{"compound": "NbTe4 (niobium tetratelluride)", "space_group": "P4/mcc", "system": "(100) facet, 19.5 Å film", "method": "LDA", "work function Φ [eV]": 4.91}
{"compound": "alpha-Sn", "space_group": "Fd-3m", "system": "C substituting for Sn, 1 in 32", "method": "HSE", "ΔE_sub [eV]": 3.32}
{"compound": "(010) PtTiGe2 surface", "space_group": "Pmc2_1", "system": "6.4 Å film", "method": "r²SCAN", "electronic density of states near the Fermi level (within about 0.2 eV) [states/eV per atom]": 0.545}
{"compound": "Hf5ScC6", "system": "(010) film, about 10 Å thick ({110} on the underlying cubic axes)", "method": "GGA-PBEsol", "electronic density of states near the Fermi level (within about 0.2 eV) [states/eV per atom]": 0.378}
{"compound": "ZnPd6Mo", "space_group": "P4/mmm", "system": "W(Mo) center, 1 in 4", "method": "GGA-PBEsol", "electronic density of states near the Fermi level (within about 0.4 eV) [states/eV per atom]": 0.594}
{"compound": "Ag4AlIn3Se8", "space_group": "C2", "method": "GGA-PBEsol", "heat of formation [eV atom⁻¹]": -0.42}
{"compound": "AlCu2Ag2", "space_group": "P3m1", "system": "Al(Cu)^0 center (site 2 of 4), 40-atom cell", "method": "r²SCAN", "electronic density of states near the Fermi level (within about 0.4 eV) [states/eV per atom]": 0.257}
{"compound": "(100) Pt2CaGeSi surface", "space_group": "P4/nmm", "system": "12.7 Å film", "method": "HSE", "electronic density of states near the Fermi level (within about 0.2 eV) [states/eV per atom]": 0.282}
{"compound": "Pd6Au5In", "space_group": "Immm", "system": "(001) surface, 6.2 Å film", "method": "r²SCAN", "remark": "doubtful", "electronic density of states near the Fermi level (within about 0.2 eV) [states/eV per atom]": 0.355}
{"compound": "In7Sn3", "space_group": "P63mc", "system": "Ga substituting for In (6-fold site), 1 in 28", "method": "r²SCAN", "electronic density of states near the Fermi level (within about 0.4 eV) [states/eV per atom]": 0.471}
{"compound": "CoMnS3", "space_group": "P21/m", "system": "(010) surface, 11.4 Å film", "method": "r²SCAN", "calculated Eg [eV]": 0.00}
{"compound": "TiTa4C5", "space_group": "R-3m", "system": "Si(C) center (site 2 of 3), 1 in 20", "method": "PET-MAD-S 1.6 (machine-learned potential)", "ΔE_sub [eV]": 3.42}
{"compound": "BaCu4Se3", "space_group": "Cmcm", "system": "neutral Se vacancy (3-fold site), 32-atom cell, from the pure elements", "method": "GGA-PBEsol", "formation energy [eV]": 2.29}
{"compound": "ZrPt12In3", "space_group": "P4/mmm", "system": "Ga substituting for In (site 2 of 2), 1 in 6", "method": "r²SCAN", "electronic density of states near the Fermi level (within about 0.4 eV) [states/eV per atom]": 0.555}
{"compound": "Zn2CaO3", "space_group": "P3m1", "system": "Ga(Zn) center (site 2 of 2), 1 in 8", "method": "r2SCAN+rVV10", "remark": "doubtful: it includes the strain energy of another functional's geometry", "ΔE_sub [eV]": -0.09}
{"compound": "IrCeGe3", "space_group": "I4mm", "system": "Al(Ge) center (4-fold site), 1 in 15", "method": "r²SCAN", "electronic density of states near the Fermi level (within about 0.4 eV) [states/eV per atom]": 0.485, "near-EF spin polarization [%]": 40.31, "total spin magnetic moment of the cell [μ_B]": 4.912, "largest local magnetic moment (spin contribution) [μ_B]": 0.962}
{"compound": "Ga3Ni4Mg", "space_group": "R-3m", "method": "GGA-PBEsol", "stiffness matrix element C33 [GPa]": 256.7, "stiffness matrix element C44 [GPa]": 42.76, "νH": 0.341, "polycrystalline longitudinal sound velocity [km/s]": 5.273, "aggregate shear-wave velocity VS [km/s]": 2.592, "θD from elastic constants [K]": 376.5}
{"compound": "PtPd3Si8", "space_group": "C2/m", "method": "HSE", "heat of formation [eV atom⁻¹]": -0.33}
{"compound": "(110) InLa5Se4 surface", "space_group": "I4/m", "system": "13.7 Å film", "method": "GGA-PBEsol", "surface energy σ [J/m²]": 0.81}
{"compound": "Zn3LaN3", "space_group": "P6_3/mmc", "system": "Al(Zn) center (4-fold site), 1 in 18", "method": "r²SCAN", "unit-cell parameter a [angstrom]": 3.479, "unit-cell edge length c [angstrom]": 17.70, "average bond length at the dopant site (4 nearest neighbors) [angstrom]": 1.952, "volumetric strain based on volume per atom [%]": -0.671}
{"compound": "Ag8Au", "system": "(110) film, about 12 Å thick ({100} on the underlying cubic axes), with In for the outermost Ag", "method": "HSE", "calculated Eg [eV]": 0.00}
{"compound": "ordered Si0.5Ge0.3Sn0.2", "space_group": "Imm2", "system": "Si(Ge)^0 center (site 3 of 3), 30-atom cell, from the pure elements", "method": "LDA", "remark": "doubtful: it includes the strain energy of another functional's geometry", "formation energy [eV]": 0.08}
{"compound": "SnCoTi4", "space_group": "P4/mcc", "method": "HSE", "calculated Eg [eV]": 0.00}
{"compound": "delafossite YCuO2", "space_group": "R-3m", "system": "Mn substituting for Cu, 1 in 7", "method": "LDA", "remark": "doubtful: it includes the strain energy of another functional's geometry", "ΔE_sub [eV]": 0.72}